ZnAl5S8 (space group F-43m) by r²SCAN -> main component Vzz of the EFG tensor at Zn 0.00 ×10²¹ V/m²
Ba2YFeO5 (space group Cmc21) by r2SCAN+U -> K/G 2.32, longitudinal elastic wave velocity (vl) 4.61 km/s, shear sound velocity 2.41 km/s, average sound velocity 2.70 km/s, Debye characteristic temperature 315 K, minimum lattice thermal conductivity κ_min 0.81 W/m·K